Within r2SCAN, Ta self-diffusion in bulk bcc Ta (remark: this method missed its lab check) is found to have a formation energy of a Ta vacancy, E<sub>f</sub>^vac of 3.07 eV and a Ta self-interstitial formation energy of 4.92 eV.